Simulation summary

Q: What does r2SCAN meta-GGA give for a Ga atom (neighbours O at 1.85, 1.86, 1.86 and 1.90 Å; nearest metal Ga at 2.93 Å; 2.84 Å from the defect) at interstitial H (charge +1; as a hydroxyl; nearest metals Zn at 2.5 Å, Zn at 2.7 Å, Zn at 2.8 Å, Ga at 2.8 Å and Ga at 3.1 Å) in amorphous ternary oxide containing gallium and zinc in a mole ratio of 1 to 2 (remark: not checked against measurements; a learned potential made the glass; includes a lasting rearrangement of the glass; without the cell's charged background, about 0.2 eV higher per unit of positive charge; with the core hole its sign may differ)?
A: The ΔE<sub>B</sub>(Ga 1s, initial state) with respect to the pristine-film Ga average is -0.05 eV and the change in the atom's initial-state Ga 1s binding energy on introducing the defect is 0.30 eV.

Q: What does r2SCAN + a Boltzmann size-effect model give for Ru<sub>2</sub>Si (space group Pnma) ((001)-oriented single crystal, current direction [010], completely diffuse boundary scattering at the surfaces) (remark: not checked against measurements; its bulk resistivity comes from a calculation that missed its lab check)?
A: The ρ<sub>film</sub> (5 nm, 295 K) is 33.8 μΩ·cm, the ρ<sub>film</sub> (10 nm, 295 K) is 29.8 μΩ·cm and the ρ<sub>film</sub> (20 nm, 295 K) is 27.8 μΩ·cm.

Task: estimate the r2SCAN meta-GGA result for interstitial F at the coincidence interface of RuAl(110) with Si-terminated 3C-SiC(111) (one solute atom per 1.64 nm², matched at 13:20 surface cells, rotated by 16.1°, SiC strained by 0.8% and -1.3%) (remark: not checked against measurements; an idealized interface, with no sites tried inside the SiC; the host has moments that may be an artifact; includes a transfer of charge that parted faces wouldn't have).
Answer: free surface segregation energy, bulk RuAl interstitial site → SiC fracture surface (negative when surface-bound) -6.51 eV

Task: estimate the transition-state theory on r2SCAN+rVV10 result for the reaction [C6H6N]* + Ru(tmm)(CO)3 → [C6H6N]Ru(tmm)(CO)2* + CO (Ru(tmm)(CO)3 = tricarbonyl(trimethylenemethane)ruthenium) at a full inhibitor layer of aniline (bound by aniline + OH* → C6H6N* + H2O; 3.9 per nm²), less one molecule per cell, on amorphous Ta2O5 with 4.7 OH per nm² (1.27 nm² cell, gas at 10 Pa) (remark: not checked against measurements; from a constrained structure, not a true saddle; one patch of a glass that a learned potential made; the slab has a lower form; with estimated vibrations).
Answer: log10 of the net turnover frequency in s⁻¹ at 150 °C, neglecting competing reactions -22.3, log10 of the net turnover frequency in s⁻¹ at 250 °C, neglecting competing reactions -18.3 and log10 of the net turnover frequency in s⁻¹ at 350 °C, neglecting competing reactions -15.6